Relaxed structures from a DFT study of V on Ta's site at the 1/2⟨111⟩ 71° mixed dislocation in Ta (Im-3m)

They can include metastable forms and reference structures, such as a clean host or a free molecule. Learned potentials proposed many of the starting structures, and made any amorphous part.

The defect in the dipole's cell (Ta413V), relaxed in PBEsol with the first 222 atoms held:
414
Lattice="30.8487 0 -0.4737 1.2608 27.9065 0.4453 0 0 8.5265" pbc="T T T"
Ta 18.21 3.347 -0.18
Ta 26.488 3.178 -0.105
Ta 22.396 5.496 -0.124
Ta 30.56 5.538 -0.113
Ta 26.447 7.771 -0.126
Ta 18.468 7.927 -0.065
Ta 30.692 1.021 -0.037
Ta 14.782 10.532 0.032
Ta 7.152 10.682 0.148
Ta 10.999 13.112 0.087
Ta 7.092 15.407 0.147
Ta 3.541 8.005 0.234
Ta 10.897 8.396 0.165
Ta 4.018 3.467 0.433
Ta 8.194 5.916 0.442
Ta 8.321 1.388 0.553
Ta 16.731 1.161 0.71
Ta 12.544 3.618 0.685
Ta 20.988 3.244 0.791
Ta 25.112 5.465 0.83
Ta 16.938 5.655 0.817
Ta 29.119 7.811 0.797
Ta 29.246 3.231 0.864
Ta 21.11 7.844 0.857
Ta 17.312 10.373 0.935
Ta 13.34 8.198 1.018
Ta 13.573 13.009 0.996
Ta 13.613 17.757 0.997
Ta 9.647 20.142 1.04
Ta 5.534 22.376 1.026
Ta 13.698 22.417 1.038
Ta 9.606 24.735 1.019
Ta 5.402 26.893 0.951
Ta 6.077 8.172 1.098
Ta 9.707 10.812 1.052
Ta 5.829 12.969 1.112
Ta 9.69 15.467 1.05
Ta 5.74 17.719 1.105
Ta 13.751 26.983 1.077
Ta 2.086 10.318 1.183
Ta 2.459 5.63 1.303
Ta 2.677 1.157 1.415
Ta 6.875 3.611 1.431
Ta 11.108 1.388 1.567
Ta 15.388 3.482 1.689
Ta 11.217 5.923 1.664
Ta 23.741 3.183 1.763
Ta 27.831 5.48 1.782
Ta 19.676 5.563 1.765
Ta 23.771 7.785 1.788
Ta 15.867 8.04 1.885
Ta 8.526 8.387 1.937
Ta 8.203 26.988 1.936
Ta 12.26 10.707 1.957
Ta 8.401 13.1 2.016
Ta 12.291 15.434 1.957
Ta 8.356 17.796 2.011
Ta 12.322 20.127 1.968
Ta 8.263 22.433 1.974
Ta 12.353 24.729 1.994
Ta 4.626 10.489 2.079
Ta 16.543 26.885 2.065
Ta 0.925 7.888 2.187
Ta 1.184 3.33 2.306
Ta 5.258 5.752 2.266
Ta 5.515 1.293 2.397
Ta 9.711 3.66 2.478
Ta 13.907 1.295 2.568
Ta 26.488 3.178 2.737
Ta 18.21 3.347 2.662
Ta 22.396 5.496 2.718
Ta 30.56 5.538 2.73
Ta 14.147 5.773 2.69
Ta 26.447 7.771 2.716
Ta 30.692 1.021 2.806
Ta 18.468 7.927 2.778
Ta 14.782 10.532 2.874
Ta 10.998 13.112 2.929
Ta 10.988 17.809 2.925
Ta 10.982 22.448 2.926
Ta 6.848 24.683 2.892
Ta 10.978 27.022 2.926
Ta 10.897 8.396 3.007
Ta 7.152 10.682 2.99
Ta 7.092 15.407 2.989
Ta 6.974 20.103 2.959
Ta 3.541 8.005 3.076
Ta 4.018 3.467 3.275
Ta 8.194 5.916 3.284
Ta 8.321 1.388 3.396
Ta 12.544 3.618 3.527
Ta 16.731 1.161 3.552
Ta 20.988 3.244 3.633
Ta 29.119 7.81 3.639
Ta 29.246 3.231 3.706
Ta 25.112 5.465 3.672
Ta 16.938 5.655 3.659
Ta 21.11 7.844 3.699
Ta 17.312 10.373 3.777
Ta 13.573 13.009 3.838
Ta 13.613 17.757 3.839
Ta 5.402 26.893 3.793
Ta 6.078 8.172 3.94
Ta 13.341 8.199 3.86
Ta 9.707 10.812 3.894
Ta 9.69 15.466 3.893
Ta 5.74 17.719 3.947
Ta 9.647 20.142 3.882
Ta 5.534 22.376 3.869
Ta 13.698 22.417 3.88
Ta 9.606 24.735 3.861
Ta 13.751 26.983 3.919
Ta 2.086 10.318 4.026
Ta 5.829 12.969 3.954
Ta 2.459 5.63 4.145
Ta 2.677 1.157 4.257
Ta 6.875 3.611 4.273
Ta 11.108 1.388 4.409
Ta 15.388 3.482 4.531
Ta 11.216 5.923 4.506
Ta 23.74 3.183 4.605
Ta 27.831 5.48 4.624
Ta 19.676 5.563 4.607
Ta 23.771 7.785 4.63
Ta 15.867 8.04 4.727
Ta 8.527 8.387 4.779
Ta 12.26 10.707 4.799
Ta 12.291 15.434 4.799
Ta 12.322 20.127 4.81
Ta 8.263 22.433 4.816
Ta 12.353 24.729 4.836
Ta 8.203 26.988 4.778
Ta 4.626 10.489 4.921
Ta 8.401 13.1 4.858
Ta 8.356 17.796 4.853
Ta 16.543 26.885 4.907
Ta 0.925 7.888 5.029
Ta 1.184 3.33 5.148
Ta 5.258 5.752 5.108
Ta 5.515 1.293 5.239
Ta 9.711 3.66 5.32
Ta 13.907 1.295 5.41
Ta 18.21 3.347 5.504
Ta 14.147 5.773 5.532
Ta 30.692 1.021 5.648
Ta 26.488 3.178 5.58
Ta 22.396 5.496 5.561
Ta 30.56 5.538 5.572
Ta 26.447 7.771 5.558
Ta 18.468 7.927 5.62
Ta 14.782 10.532 5.716
Ta 6.848 24.683 5.734
Ta 10.897 8.396 5.849
Ta 7.152 10.682 5.833
Ta 10.999 13.113 5.771
Ta 7.092 15.407 5.831
Ta 10.988 17.809 5.767
Ta 6.974 20.103 5.801
Ta 10.982 22.448 5.768
Ta 10.978 27.022 5.768
Ta 3.541 8.005 5.918
Ta 4.018 3.467 6.117
Ta 8.194 5.916 6.127
Ta 8.321 1.388 6.238
Ta 16.731 1.161 6.394
Ta 12.544 3.618 6.369
Ta 20.988 3.244 6.476
Ta 29.246 3.231 6.548
Ta 25.112 5.465 6.514
Ta 16.938 5.655 6.501
Ta 21.11 7.843 6.541
Ta 29.119 7.811 6.482
Ta 17.312 10.373 6.619
Ta 5.402 26.893 6.635
Ta 13.341 8.198 6.702
Ta 9.707 10.812 6.736
Ta 13.573 13.009 6.68
Ta 9.69 15.467 6.735
Ta 13.613 17.757 6.681
Ta 9.647 20.142 6.724
Ta 5.534 22.376 6.711
Ta 13.698 22.417 6.722
Ta 9.606 24.735 6.703
Ta 6.077 8.172 6.782
Ta 5.829 12.969 6.796
Ta 5.74 17.719 6.789
Ta 13.751 26.983 6.761
Ta 2.086 10.318 6.868
Ta 2.459 5.63 6.987
Ta 2.677 1.157 7.099
Ta 6.875 3.611 7.115
Ta 11.108 1.388 7.251
Ta 11.217 5.923 7.347
Ta 23.741 3.183 7.447
Ta 15.388 3.482 7.373
Ta 19.676 5.563 7.45
Ta 27.831 5.48 7.467
Ta 23.771 7.785 7.473
Ta 15.867 8.04 7.57
Ta 8.527 8.387 7.621
Ta 12.26 10.707 7.641
Ta 12.291 15.434 7.642
Ta 8.203 26.988 7.62
Ta 8.401 13.1 7.7
Ta 8.356 17.796 7.695
Ta 12.322 20.127 7.653
Ta 8.263 22.433 7.659
Ta 12.353 24.729 7.678
Ta 16.543 26.885 7.75
Ta 4.626 10.49 7.763
Ta 0.925 7.888 7.871
Ta 1.184 3.33 7.99
Ta 5.258 5.752 7.95
Ta 5.515 1.293 8.081
Ta 9.712 3.66 8.162
Ta 13.907 1.295 8.252
Ta 14.147 5.772 8.374
Ta 10.988 17.809 8.61
Ta 6.974 20.103 8.643
Ta 10.982 22.448 8.611
Ta 6.848 24.683 8.577
Ta 10.978 27.022 8.611
Ta 22.344 0.924 -0.161
Ta 30.353 10.198 -0.191
Ta 30.256 14.955 -0.202
Ta 22.481 10.156 -0.083
Ta 26.403 12.45 -0.137
Ta 22.52 14.904 -0.078
Ta 18.661 12.715 -0.025
Ta 14.876 15.333 0.03
Ta 19.164 22.251 0.101
Ta 3.279 12.803 0.208
Ta 23.57 24.268 0.234
Ta 19.369 26.747 0.206
Ta 27.768 26.519 0.365
Ta 27.945 22.009 0.48
Ta 25.114 0.886 0.832
Ta 25.105 10.104 0.831
Ta 29.001 12.513 0.765
Ta 25.095 14.804 0.827
Ta 28.918 17.253 0.761
V 25.165 19.448 0.751
Ta 21.218 12.582 0.887
Ta 17.436 15.203 0.942
Ta 21.32 17.389 0.888
Ta 17.632 19.987 0.982
Ta 1.231 24.448 0.954
Ta 1.688 19.912 1.145
Ta 21.954 22.136 1.076
Ta 17.89 24.563 1.097
Ta 1.956 15.122 1.177
Ta 22.196 26.608 1.19
Ta 26.381 24.231 1.291
Ta 30.578 26.622 1.361
Ta 30.841 22.16 1.489
Ta 19.553 1.024 1.691
Ta 27.737 10.12 1.745
Ta 27.69 14.818 1.737
Ta 31.444 17.442 1.67
Ta 27.889 0.924 1.822
Ta 19.879 10.251 1.844
Ta 23.802 12.48 1.8
Ta 23.845 17.231 1.788
Ta 27.437 19.554 1.775
Ta 16.119 12.863 1.907
Ta 19.976 15.053 1.854
Ta 16.217 17.664 1.915
Ta 20.235 19.874 1.878
Ta 4.061 24.584 1.924
Ta 4.313 20.024 2.038
Ta 16.421 22.349 1.994
Ta 0.727 12.642 2.147
Ta 4.511 15.281 2.081
Ta 24.892 21.916 2.069
Ta 20.716 24.425 2.074
Ta 24.985 26.511 2.193
Ta 29.22 24.301 2.327
Ta 30.257 14.957 2.641
Ta 29.945 19.759 2.625
Ta 22.343 0.925 2.681
Ta 30.353 10.198 2.651
Ta 26.403 12.449 2.705
Ta 26.38 17.098 2.698
Ta 22.754 19.719 2.745
Ta 22.48 10.156 2.759
Ta 18.66 12.714 2.818
Ta 22.522 14.911 2.759
Ta 18.786 17.542 2.827
Ta 2.569 26.757 2.815
Ta 14.875 15.333 2.871
Ta 14.985 20.068 2.901
Ta 2.785 22.28 2.925
Ta 19.159 22.256 2.947
Ta 3.146 17.601 3.043
Ta 15.107 24.668 2.966
Ta 19.366 26.748 3.047
Ta 3.278 12.803 3.05
Ta 23.564 24.271 3.073
Ta 27.767 26.519 3.205
Ta 27.915 21.993 3.318
Ta 29.001 12.512 3.609
Ta 28.927 17.248 3.601
Ta 25.177 19.495 3.568
Ta 25.114 0.887 3.673
Ta 25.106 10.104 3.673
Ta 21.218 12.583 3.728
Ta 25.092 14.796 3.67
Ta 21.314 17.383 3.731
Ta 17.434 15.202 3.784
Ta 17.628 19.986 3.827
Ta 1.23 24.448 3.796
Ta 21.952 22.137 3.92
Ta 17.886 24.564 3.939
Ta 1.957 15.122 4.018
Ta 1.676 19.911 3.98
Ta 22.192 26.61 4.031
Ta 26.382 24.24 4.13
Ta 30.576 26.619 4.202
Ta 30.842 22.162 4.328
Ta 19.553 1.025 4.533
Ta 31.452 17.434 4.511
Ta 27.737 10.119 4.587
Ta 23.801 12.477 4.642
Ta 27.69 14.819 4.582
Ta 23.833 17.2 4.643
Ta 27.889 0.924 4.664
Ta 19.879 10.251 4.686
Ta 16.119 12.863 4.749
Ta 19.973 15.052 4.694
Ta 27.535 19.53 4.654
Ta 20.233 19.874 4.727
Ta 16.215 17.663 4.757
Ta 16.419 22.348 4.837
Ta 4.061 24.583 4.766
Ta 4.511 15.28 4.923
Ta 4.309 20.024 4.878
Ta 24.889 21.975 4.941
Ta 20.712 24.427 4.916
Ta 0.728 12.642 4.989
Ta 24.985 26.514 5.034
Ta 29.22 24.3 5.168
Ta 22.344 0.925 5.523
Ta 30.353 10.198 5.493
Ta 26.404 12.448 5.547
Ta 30.259 14.954 5.484
Ta 26.378 17.101 5.546
Ta 29.992 19.752 5.478
Ta 22.48 10.155 5.601
Ta 22.519 14.904 5.604
Ta 22.764 19.713 5.592
Ta 18.66 12.715 5.66
Ta 14.876 15.333 5.714
Ta 18.786 17.543 5.67
Ta 14.988 20.068 5.744
Ta 2.568 26.757 5.657
Ta 2.787 22.281 5.766
Ta 19.159 22.253 5.789
Ta 15.107 24.667 5.808
Ta 3.279 12.802 5.892
Ta 3.15 17.599 5.885
Ta 23.561 24.278 5.918
Ta 19.368 26.748 5.89
Ta 27.77 26.522 6.049
Ta 27.915 21.996 6.161
Ta 28.927 17.247 6.445
Ta 25.114 0.887 6.516
Ta 25.106 10.104 6.516
Ta 29.001 12.513 6.451
Ta 25.095 14.798 6.512
Ta 25.183 19.494 6.465
Ta 21.219 12.581 6.571
Ta 17.436 15.203 6.627
Ta 21.316 17.383 6.572
Ta 1.231 24.447 6.638
Ta 17.639 19.987 6.671
Ta 1.691 19.91 6.827
Ta 21.961 22.131 6.763
Ta 17.888 24.563 6.782
Ta 1.958 15.121 6.861
Ta 22.195 26.608 6.875
Ta 26.385 24.237 6.973
Ta 30.579 26.621 7.044
Ta 30.841 22.163 7.171
Ta 19.553 1.024 7.375
Ta 27.737 10.12 7.429
Ta 27.687 14.827 7.428
Ta 31.451 17.434 7.355
Ta 27.889 0.923 7.507
Ta 19.88 10.251 7.528
Ta 23.802 12.479 7.485
Ta 19.977 15.055 7.538
Ta 23.831 17.2 7.488
Ta 27.524 19.547 7.508
Ta 16.12 12.863 7.591
Ta 16.219 17.665 7.6
Ta 20.271 19.877 7.575
Ta 4.062 24.584 7.608
Ta 4.314 20.024 7.722
Ta 16.421 22.347 7.678
Ta 0.728 12.641 7.831
Ta 4.512 15.28 7.765
Ta 24.929 21.933 7.811
Ta 20.718 24.422 7.757
Ta 24.987 26.511 7.877
Ta 29.223 24.304 8.009
Ta 29.987 19.753 8.325
Ta 26.362 17.133 8.397
Ta 18.793 17.548 8.509
Ta 22.849 19.725 8.468
Ta 2.569 26.757 8.5
Ta 14.987 20.068 8.585
Ta 2.787 22.282 8.608
Ta 3.149 17.6 8.727
Ta 15.108 24.667 8.651

The defect in the dipole's cell (Ta413V), relaxed in PBEsol with the first 219 atoms held:
414
Lattice="30.8487 0 -0.4737 1.2608 27.9065 0.4453 0 0 8.5265" pbc="T T T"
Ta 18.21 3.347 -0.18
Ta 30.353 10.195 -0.191
Ta 26.488 3.178 -0.105
Ta 22.396 5.496 -0.124
Ta 30.56 5.538 -0.113
Ta 26.447 7.771 -0.126
Ta 18.468 7.927 -0.065
Ta 30.692 1.021 -0.037
Ta 14.782 10.532 0.032
Ta 7.152 10.682 0.148
Ta 10.999 13.112 0.087
Ta 7.092 15.407 0.147
Ta 3.541 8.005 0.234
Ta 10.897 8.396 0.165
Ta 3.28 12.8 0.208
Ta 4.018 3.467 0.433
Ta 8.194 5.916 0.442
Ta 8.321 1.388 0.553
Ta 12.544 3.618 0.685
Ta 20.988 3.244 0.791
Ta 25.112 5.465 0.83
Ta 16.938 5.655 0.817
Ta 29.119 7.811 0.797
Ta 29.246 3.231 0.864
Ta 21.11 7.844 0.857
Ta 13.34 8.198 1.018
Ta 9.647 20.142 1.04
Ta 5.534 22.376 1.026
Ta 9.606 24.735 1.019
Ta 5.402 26.893 0.951
Ta 6.077 8.172 1.098
Ta 9.707 10.812 1.052
Ta 5.829 12.969 1.112
Ta 9.69 15.467 1.05
Ta 5.74 17.719 1.105
Ta 13.751 26.983 1.077
Ta 2.086 10.318 1.183
Ta 2.459 5.63 1.303
Ta 2.677 1.157 1.415
Ta 6.875 3.611 1.431
Ta 11.108 1.388 1.567
Ta 15.388 3.482 1.689
Ta 11.217 5.923 1.664
Ta 23.741 3.183 1.763
Ta 27.831 5.48 1.782
Ta 19.676 5.563 1.765
Ta 23.771 7.785 1.788
Ta 15.867 8.04 1.885
Ta 8.526 8.387 1.937
Ta 4.061 24.584 1.924
Ta 8.203 26.988 1.936
Ta 12.26 10.707 1.957
Ta 8.401 13.1 2.016
Ta 8.356 17.796 2.011
Ta 4.319 20.026 2.043
Ta 8.263 22.433 1.974
Ta 12.353 24.729 1.994
Ta 4.626 10.489 2.079
Ta 4.515 15.278 2.082
Ta 0.925 7.888 2.187
Ta 1.184 3.33 2.306
Ta 5.258 5.752 2.266
Ta 5.515 1.293 2.397
Ta 9.711 3.66 2.478
Ta 13.907 1.295 2.568
Ta 26.488 3.178 2.737
Ta 18.21 3.347 2.662
Ta 22.396 5.496 2.718
Ta 30.56 5.538 2.73
Ta 14.147 5.773 2.69
Ta 26.447 7.771 2.716
Ta 30.353 10.195 2.651
Ta 30.692 1.021 2.806
Ta 18.468 7.927 2.778
Ta 2.568 26.757 2.815
Ta 14.782 10.532 2.874
Ta 10.998 13.112 2.929
Ta 10.988 17.809 2.925
Ta 10.982 22.448 2.926
Ta 6.848 24.683 2.892
Ta 10.978 27.022 2.926
Ta 10.897 8.396 3.007
Ta 7.152 10.682 2.99
Ta 7.092 15.407 2.989
Ta 3.157 17.596 3.046
Ta 6.974 20.103 2.959
Ta 3.541 8.005 3.076
Ta 3.28 12.8 3.051
Ta 4.018 3.467 3.275
Ta 8.194 5.916 3.284
Ta 8.321 1.388 3.396
Ta 12.544 3.618 3.527
Ta 20.988 3.244 3.633
Ta 29.119 7.81 3.639
Ta 29.246 3.231 3.706
Ta 25.112 5.465 3.672
Ta 16.938 5.655 3.659
Ta 21.11 7.844 3.699
Ta 5.402 26.893 3.793
Ta 6.078 8.172 3.94
Ta 13.341 8.199 3.86
Ta 9.707 10.812 3.894
Ta 9.69 15.466 3.893
Ta 5.74 17.719 3.947
Ta 9.647 20.142 3.882
Ta 5.534 22.376 3.869
Ta 9.606 24.735 3.861
Ta 13.751 26.983 3.919
Ta 2.086 10.318 4.026
Ta 5.829 12.969 3.954
Ta 2.459 5.63 4.145
Ta 2.677 1.157 4.257
Ta 6.875 3.611 4.273
Ta 11.108 1.388 4.409
Ta 15.388 3.482 4.531
Ta 11.216 5.923 4.506
Ta 23.74 3.183 4.605
Ta 27.831 5.48 4.624
Ta 19.676 5.563 4.607
Ta 23.771 7.785 4.63
Ta 15.867 8.04 4.727
Ta 8.527 8.387 4.779
Ta 12.26 10.707 4.799
Ta 8.263 22.433 4.816
Ta 4.061 24.584 4.767
Ta 12.353 24.729 4.836
Ta 8.203 26.988 4.778
Ta 4.626 10.489 4.921
Ta 8.401 13.1 4.858
Ta 4.515 15.278 4.924
Ta 8.356 17.796 4.853
Ta 4.319 20.026 4.885
Ta 0.925 7.888 5.029
Ta 1.184 3.33 5.148
Ta 5.258 5.752 5.108
Ta 5.515 1.293 5.239
Ta 9.711 3.66 5.32
Ta 13.907 1.295 5.41
Ta 18.21 3.347 5.504
Ta 14.147 5.773 5.532
Ta 30.353 10.195 5.493
Ta 30.692 1.021 5.648
Ta 26.488 3.178 5.58
Ta 22.396 5.496 5.561
Ta 30.56 5.538 5.572
Ta 26.447 7.771 5.558
Ta 18.468 7.927 5.62
Ta 14.782 10.532 5.716
Ta 6.848 24.683 5.734
Ta 2.568 26.757 5.657
Ta 10.897 8.396 5.849
Ta 7.152 10.682 5.833
Ta 10.999 13.113 5.771
Ta 7.092 15.407 5.831
Ta 10.988 17.809 5.767
Ta 6.974 20.103 5.801
Ta 10.982 22.448 5.768
Ta 10.978 27.022 5.768
Ta 3.541 8.005 5.918
Ta 3.28 12.8 5.893
Ta 3.157 17.596 5.889
Ta 4.018 3.467 6.117
Ta 8.194 5.916 6.127
Ta 8.321 1.388 6.238
Ta 12.544 3.618 6.369
Ta 20.988 3.244 6.476
Ta 29.246 3.231 6.548
Ta 25.112 5.465 6.514
Ta 16.938 5.655 6.501
Ta 21.11 7.843 6.541
Ta 29.119 7.811 6.482
Ta 5.402 26.893 6.635
Ta 13.341 8.198 6.702
Ta 9.707 10.812 6.736
Ta 9.69 15.467 6.735
Ta 9.647 20.142 6.724
Ta 5.534 22.376 6.711
Ta 9.606 24.735 6.703
Ta 6.077 8.172 6.782
Ta 5.829 12.969 6.796
Ta 5.74 17.719 6.789
Ta 13.751 26.983 6.761
Ta 2.086 10.318 6.868
Ta 2.459 5.63 6.987
Ta 2.677 1.157 7.099
Ta 6.875 3.611 7.115
Ta 11.108 1.388 7.251
Ta 11.217 5.923 7.347
Ta 23.741 3.183 7.447
Ta 15.388 3.482 7.373
Ta 19.676 5.563 7.45
Ta 27.831 5.48 7.467
Ta 23.771 7.785 7.473
Ta 15.867 8.04 7.57
Ta 8.527 8.387 7.621
Ta 12.26 10.707 7.641
Ta 4.061 24.584 7.609
Ta 8.203 26.988 7.62
Ta 8.401 13.1 7.7
Ta 8.356 17.796 7.695
Ta 4.319 20.026 7.727
Ta 8.263 22.433 7.659
Ta 12.353 24.729 7.678
Ta 4.626 10.49 7.763
Ta 4.515 15.278 7.767
Ta 0.925 7.888 7.871
Ta 1.184 3.33 7.99
Ta 5.258 5.752 7.95
Ta 5.515 1.293 8.081
Ta 9.712 3.66 8.162
Ta 13.907 1.295 8.252
Ta 14.147 5.772 8.374
Ta 2.568 26.757 8.5
Ta 10.988 17.809 8.61
Ta 6.974 20.103 8.643
Ta 10.982 22.448 8.611
Ta 6.848 24.683 8.577
Ta 10.978 27.022 8.611
Ta 3.157 17.596 8.731
Ta 22.342 0.925 -0.158
Ta 30.255 14.961 -0.198
Ta 22.482 10.152 -0.085
Ta 26.406 12.453 -0.138
Ta 22.516 14.89 -0.088
Ta 18.656 12.707 -0.027
Ta 14.871 15.335 0.027
Ta 19.199 22.241 0.102
Ta 19.38 26.735 0.206
Ta 23.57 24.279 0.256
Ta 27.779 26.533 0.369
Ta 27.95 22.015 0.498
Ta 16.735 1.155 0.709
Ta 25.115 0.894 0.833
Ta 25.107 10.105 0.831
Ta 29.001 12.517 0.768
Ta 25.096 14.802 0.825
Ta 28.908 17.263 0.767
Ta 24.985 19.534 0.755
Ta 17.311 10.371 0.935
Ta 21.218 12.572 0.884
Ta 17.426 15.194 0.939
Ta 21.303 17.375 0.867
Ta 13.571 13.01 0.996
Ta 13.613 17.761 0.996
Ta 17.63 19.985 0.97
Ta 22.054 22.032 1.046
Ta 13.705 22.42 1.039
Ta 1.237 24.447 0.958
Ta 1.689 19.908 1.147
Ta 17.913 24.55 1.096
Ta 1.957 15.121 1.179
Ta 22.191 26.599 1.197
Ta 26.408 24.264 1.3
Ta 30.587 26.625 1.363
Ta 30.846 22.159 1.496
Ta 19.551 1.022 1.693
Ta 27.738 10.121 1.745
Ta 27.687 14.831 1.741
Ta 31.447 17.441 1.676
Ta 27.892 0.928 1.823
Ta 19.88 10.248 1.843
Ta 23.805 12.475 1.797
Ta 19.967 15.044 1.843
Ta 23.814 17.176 1.796
Ta 27.44 19.564 1.794
Ta 16.115 12.86 1.906
Ta 16.21 17.665 1.911
Ta 20.211 19.854 1.859
Ta 12.289 15.435 1.956
Ta 12.324 20.13 1.968
Ta 16.434 22.35 1.992
Ta 0.727 12.643 2.149
Ta 20.747 24.39 2.067
Ta 16.554 26.878 2.066
Ta 24.982 22.003 2.166
Ta 24.987 26.525 2.2
Ta 29.238 24.311 2.338
Ta 30.256 14.962 2.643
Ta 29.953 19.757 2.637
Ta 22.341 0.927 2.684
Ta 26.406 12.453 2.705
Ta 26.368 17.124 2.702
Ta 22.704 19.66 2.683
Ta 22.483 10.152 2.757
Ta 18.657 12.708 2.814
Ta 22.514 14.885 2.757
Ta 18.768 17.529 2.816
Ta 14.87 15.334 2.87
Ta 14.987 20.075 2.899
Ta 19.185 22.249 2.944
Ta 2.789 22.278 2.928
Ta 15.117 24.666 2.966
Ta 19.379 26.736 3.045
Ta 23.567 24.29 3.095
Ta 27.779 26.533 3.211
Ta 27.935 22.009 3.337
Ta 16.735 1.156 3.551
Ta 29.002 12.517 3.61
Ta 28.921 17.254 3.606
Ta 25.123 19.519 3.623
Ta 25.115 0.894 3.676
Ta 25.108 10.105 3.674
Ta 21.218 12.571 3.727
Ta 25.095 14.805 3.671
Ta 21.293 17.353 3.717
Ta 17.311 10.371 3.778
Ta 13.571 13.009 3.838
Ta 17.423 15.194 3.78
Ta 13.612 17.761 3.839
Ta 17.629 19.987 3.819
Ta 1.236 24.447 3.8
Ta 22.002 22.106 3.912
Ta 13.703 22.42 3.881
Ta 17.908 24.556 3.937
Ta 1.958 15.122 4.021
Ta 1.681 19.908 3.984
Ta 22.192 26.605 4.036
Ta 26.397 24.259 4.14
Ta 30.585 26.623 4.205
Ta 30.844 22.16 4.336
Ta 19.552 1.022 4.535
Ta 31.453 17.437 4.518
Ta 27.738 10.121 4.587
Ta 23.805 12.475 4.64
Ta 27.689 14.829 4.584
Ta 23.815 17.187 4.64
Ta 27.891 0.927 4.665
Ta 19.88 10.247 4.684
Ta 16.116 12.86 4.748
Ta 19.965 15.039 4.689
Ta 27.521 19.542 4.653
Ta 20.226 19.858 4.705
Ta 12.29 15.436 4.799
Ta 16.21 17.666 4.754
Ta 12.325 20.13 4.811
Ta 16.431 22.35 4.836
Ta 20.733 24.408 4.913
Ta 16.553 26.88 4.909
Ta 0.727 12.643 4.991
Ta 24.926 21.997 4.999
Ta 24.987 26.527 5.043
Ta 29.233 24.306 5.18
Ta 22.341 0.928 5.527
Ta 26.406 12.454 5.547
Ta 30.257 14.96 5.487
Ta 26.368 17.12 5.546
Ta 29.984 19.755 5.488
Ta 22.483 10.152 5.6
Ta 22.517 14.888 5.598
Ta 22.717 19.667 5.588
Ta 18.657 12.707 5.656
Ta 14.87 15.334 5.713
Ta 18.77 17.532 5.658
Ta 14.993 20.075 5.742
Ta 19.189 22.244 5.787
Ta 2.789 22.278 5.769
Ta 15.117 24.666 5.809
Ta 23.564 24.29 5.936
Ta 19.375 26.74 5.889
Ta 27.777 26.53 6.052
Ta 27.921 22.004 6.183
Ta 16.735 1.155 6.393
Ta 25.115 0.893 6.518
Ta 25.108 10.105 6.515
Ta 29.002 12.516 6.452
Ta 25.094 14.808 6.515
Ta 28.918 17.254 6.452
Ta 25.136 19.526 6.463
Ta 17.311 10.371 6.62
Ta 21.219 12.571 6.569
Ta 17.426 15.197 6.622
Ta 21.296 17.353 6.563
Ta 1.236 24.446 6.642
Ta 13.572 13.01 6.68
Ta 13.613 17.762 6.681
Ta 17.648 19.987 6.662
Ta 13.705 22.419 6.723
Ta 1.691 19.907 6.831
Ta 22.008 22.092 6.765
Ta 17.912 24.551 6.78
Ta 1.958 15.121 6.864
Ta 22.19 26.604 6.879
Ta 26.398 24.258 6.981
Ta 30.585 26.623 7.047
Ta 30.844 22.161 7.179
Ta 19.552 1.02 7.378
Ta 27.738 10.121 7.43
Ta 27.688 14.829 7.426
Ta 31.45 17.437 7.362
Ta 27.892 0.927 7.507
Ta 19.88 10.247 7.527
Ta 23.805 12.475 7.481
Ta 19.965 15.037 7.533
Ta 23.807 17.208 7.487
Ta 27.499 19.547 7.515
Ta 16.116 12.86 7.59
Ta 12.29 15.435 7.641
Ta 16.214 17.669 7.594
Ta 20.28 19.857 7.566
Ta 12.325 20.13 7.652
Ta 16.437 22.347 7.675
Ta 0.727 12.643 7.834
Ta 24.927 21.994 7.838
Ta 20.742 24.398 7.759
Ta 16.555 26.878 7.751
Ta 24.988 26.522 7.884
Ta 29.236 24.309 8.021
Ta 29.976 19.757 8.332
Ta 26.357 17.124 8.388
V 22.665 19.604 8.371
Ta 18.772 17.53 8.5
Ta 14.989 20.075 8.582
Ta 2.789 22.279 8.611
Ta 15.118 24.665 8.65
